r²SCAN gives the (10-13) TiVMoB6 surface (P6mm) a surface energy of 2.02 J/m2.
r²SCAN predicts that the (010) ZnMnO2 surface (Pmn21) has a surface energy of 1.50 J/m2.
r²SCAN predicts that the (01-11) Co4Al2O9 surface (P-3c1) (NM calculation) has a surface energy of 2.40 J/m2.
r²SCAN gives the (331) pyrochlore La2Hf2O7 surface (remark: may be polar) a surface energy of 1.42 J/m2.
r2SCAN+rVV10 predicts that the (111) Ba3Bi2O surface (Cmcm) has a surface energy of 0.51 J/m2.
r²SCAN predicts that the (120) CsRb2Ta3O6(BO3)2 surface (Amm2) has a surface energy of 1.13 J/m2.
r²SCAN gives the (20-23) ordered ReGe0.5Si0.5 surface (P-6m2) a surface energy of 2.21 J/m2.
r²SCAN predicts that the (210) Cu2ZnBSe3Cl surface (Pmn21) has a surface energy of 0.28 J/m2.
r²SCAN gives the (110) surface of RaNbO3 (Pm-3m) a surface energy of 1.34 J/m2.
r²SCAN predicts that the (001) surface of Sc4SbSeBr4 (P2/m) has a surface energy of 0.02 J/m2.
r2SCAN+rVV10 predicts that the (10-17) surface of SnBiAsS (R3m) has a surface energy of 0.48 J/m2.
r2SCAN+rVV10 predicts that the (100) ordered Mg0.75Zn0.25O surface (Pm-3m) has a surface energy of 1.21 J/m2.